cubic Mo4GeSn3 in P-43m, cubic
functional: hybrid DFT (HSE06)
density of states within about 0.2 eV of the Fermi level: 0.187 states/eV per atom
spin polarisation near the Fermi level: 2.16 %
largest spin moment on one atom: 1.977 μB